HSE06 gives Nb<sub>3</sub>Cu<sub>2</sub> intermetallic in I4/mmm a density of states within about 0.2 eV of the Fermi energy of 0.481 states/eV per atom. PBEsol predicts that chromium diarsenide in C2/m (uniaxially strained by +3% along [001]) has a density of states within about 0.2 eV of the Fermi energy of 0.387 states/eV per atom, a strain energy of 9.139 meV per atom and a uniaxial stress σ (positive in tension) of 6.760 GPa. WC predicts that rock-salt ZnS in Fm-3m has a density of states within about 0.2 eV of the Fermi energy of 0.247 states/eV per atom and a Fermi-surface average of v<sub>F</sub> of 3.641 10⁵ m/s. HSE06 predicts that neodymium indium nitride (Nd<sub>3</sub>InN) in Pm-3m (remark: doubtful: the cells may be in different spin or electronic states, so their differences needn't come from the stated change) has a density of states within about 0.2 eV of the Fermi energy of 2.400 states/eV per atom, a spin polarization P close to the Fermi level of 62.47 % and a largest single-site spin moment (m<sub>max</sub>) of 3.388 μB. LDA gives hafnium palladium germanide (HfPdGe<sub>2</sub>) in P4/mmm a density of states within about 0.2 eV of the Fermi energy of 0.525 states/eV per atom and a Fermi-surface average of v<sub>F</sub> of 5.654 10⁵ m/s. LDA predicts that C<sub>2</sub>N<sub>3</sub>Ta<sub>4</sub>Ti in P3m1 has a density of states within about 0.2 eV of the Fermi energy of 0.582 states/eV per atom and a largest single-site spin moment (m<sub>max</sub>) of 0.001 μB. PBEsol gives ordered CSi<sub>0.25</sub>Ge<sub>0.75</sub> in R3m a density of states within about 0.2 eV of the Fermi energy of 0.201 states/eV per atom. HSE06 predicts that AlIn<sub>2</sub>NSb<sub>2</sub> in P3m1 (pressurized to 6 GPa) has a density of states within about 0.2 eV of the Fermi energy of 0.099 states/eV per atom. BEEF-vdW gives cobalt telluride (CoTe<sub>5</sub>) in P2/m (pressurized to 2 GPa) a density of states within about 0.2 eV of the Fermi energy of 0.601 states/eV per atom. HSE06 predicts that Cd<sub>2</sub>Sb<sub>4</sub>SiSn in I-42m has a density of states within about 0.2 eV of the Fermi energy of 0.040 states/eV per atom. WC predicts that ordered Hf<sub>0.5</sub>Zr<sub>0.5</sub>Au in P4mm has a density of states within about 0.2 eV of the Fermi energy of 0.512 states/eV per atom and a Fermi-surface average of v<sub>F</sub> of 4.723 10⁵ m/s. r2SCAN gives hafnium carbide (Hf<sub>2</sub>C) in P4<sub>2</sub>/mnm a density of states within about 0.2 eV of the Fermi energy of 0.497 states/eV per atom, a direction-averaged Drude plasma frequency of 4.249 eV, an ab-plane unscreened plasma frequency of 3.863 eV, a c-axis unscreened plasma energy of 4.930 eV, a ρ<sub>0λ</sub> averaged over transport directions of 13.18 10⁻¹⁶ Ω m² and a basal-plane resistivity scaling figure of merit (ρ<sub>0λ</sub>) of 16.02 10⁻¹⁶ Ω m². LDA (VWN) predicts that Ti<sub>2</sub>Pd<sub>2</sub>LiAg intermetallic in Amm2 has a density of states within about 0.2 eV of the Fermi energy of 0.754 states/eV per atom. PBEsol gives Nb<sub>6</sub>Mo intermetallic in C2/m a density of states within about 0.2 eV of the Fermi energy of 1.204 states/eV per atom, a G<sub>H</sub> of 34.03 GPa, an isotropic Young's modulus in the Voigt–Reuss–Hill (VRH) scheme of 96.43 GPa, a VRH Poisson's ratio of 0.417, an aggregate compressional wave velocity V<sub>P</sub> of 5.136 km/s and a polycrystalline transverse sound velocity of 1.940 km/s. v2-sregTM gives Zr<sub>5</sub>Zn intermetallic in P-62m a density of states within about 0.2 eV of the Fermi energy of 0.949 states/eV per atom. HISS gives Mo7Cu in P4/mmm (on the lattice of Mo7Ag) a density of states within about 0.2 eV of the Fermi energy of 0.652 states/eV per atom.